{"formula": "c-indium sesquioxide", "case": "indium vacancy adjacent to indium-site gallium, charge 0, spin 1/2, on the In site with 6 O at a mean 2.19 Å and the In site with 6 O at a mean 2.19 Å, about C1 symmetry, nucleus: In with 6 O at 2.13 to 2.45 Å, 2.45 Å from the atom with the most spin", "xc": "r2SCAN on HSE06 geometries", "indium-115 quadrupole coupling constant eQV_zz/h [MHz]": 214, "Voronoi spin population of the atom [electrons]": -0.002}
{"formula": "indium gallium zinc oxide", "sg": "P2/m", "case": "native oxygen interstitial adjacent to gallium-site tin, Ga and Zn ordered in rows, charge 0, spin 1/2, about C1 symmetry, nucleus: In with 7 O at 2.17 to 2.38 Å, 2.38 Å from the atom with the most spin", "xc": "hybrid DFT (HSE06)", "remark": "this charge is never the stable one", "indium-115 quadrupole coupling constant eQV_zz/h [MHz]": 186, "asymmetry parameter of the electric-field-gradient (EFG) tensor": 0.60, "Voronoi spin population of the atom [electrons]": -0.004, "site-projected net spin of s character (PAW sphere) [electrons]": -0.003, "net p-electron spin within the atom's projector augmented-wave sphere [electrons]": -0.003, "N_d↑ − N_d↓ in the atom's PAW sphere [electrons]": 0.001}